DFT results

compound; space group; method; result
InGeSe₃; #162; HSE06 with spin-orbit coupling where it matters, at 300 K; density of states effective mass of holes calculated with the HSE06 hybrid functional 3.04 m_e
Ca₃VN₃; #63; HSE; "density of states effective mass of holes calculated with the HSE06 hybrid functional 9.90 m_e; HSE06 hole complexity factor 17.7; smallest principal hole effective mass (HSE06) 0.49 m_e; min[E_VB1(k) − E_VB2(k)] for the top two valence bands near the VBM (HSE06) 0.00 eV; assured valence-band Fermi surface complexity factor N_v*K* from HSE06 10.2; assured hole DOS mass m_dh calculated with the HSE06 hybrid functional 5.84 m_e"